Computed values

PET-MAD-S 1.6 (machine-learned potential) run on CsAgF5 [C2/m] finished: bulk modulus K = 25 GPa
r²SCAN run on H-LaBO₃ finished: bulk modulus K = 111 GPa
MACE-MPA-0 (machine-learned potential) run on MoNi₂ [C2/c, #15] finished: bulk modulus K = 238 GPa
HSE06 run on TiRh₅ [Cmmm, #65] finished: bulk modulus K = 268 GPa
PBEsol run on FrPdH2 [Cmcm] finished: bulk modulus K = 21 GPa
PBEsol run on YIn₃Cu₄O₈ [R3̄m, #166] finished: bulk modulus K = 130 GPa
r²SCAN run on KNa₅O₂S [Cm, #8] finished: bulk modulus K = 27 GPa
PBEsol run on CdY2Ag [Fm-3m] finished: bulk modulus K = 69 GPa
PBEsol run on Li₂LaScTe₄ [P2/m, #10] finished: bulk modulus K = 36 GPa
PBEsol run on WHfO4 [Imm2] finished: bulk modulus K = 135 GPa
PET-OMat-S (machine-learned potential) run on Li2RbPSeS3 [Cm] finished: bulk modulus K = 26 GPa
HSE06 run on BaLuIn2 [P4/mmm] finished: bulk modulus K = 39 GPa
PBEsol run on HgBeZn2S2Se2 [P2] finished: bulk modulus K = 70 GPa
PBEsol run on MgPd2Ga [P4/mmm] finished: bulk modulus K = 125 GPa
MACE-MPA-0 (machine-learned potential) run on CaRu₂S₆ [P3̄1m, #162] finished: bulk modulus K = 72 GPa
HSE06 run on Y3FeSb [Pm-3m] finished: bulk modulus K = 58 GPa